With DFT (r2SCAN), we obtain for diffusion of the Zn_Ga-V_Ga complex in β-Ga2O3 (path: the lowest for long-range travel along one line, charge -4) (remark: the pair may not be bound; a rival form or path lies close; not checked against measurements) a migration volume ΔV_m = ∂E_m/∂P of 1.3 Å3, a rate of change of the diffusion barrier with equibiaxial tensile strain in the (001) plane of 42 meV/% and a strain coefficient of the migration energy under uniaxial tension along [100] of 100 meV/%.
With DFT (r2SCAN), we obtain for diffusion of the Ta_Zr-V_Zr complex in m-ZrO2 (path: the lowest for long-range travel along one line, charge -3) (remark: a rival form or path lies close; not checked against measurements) a migration volume ΔV_m = ∂E_m/∂P of -4.4 Å3, a rate of change of the diffusion barrier with equibiaxial tensile strain in the (001) plane of -13 meV/% and a strain coefficient of the migration energy under uniaxial tension along [100] of 29 meV/%.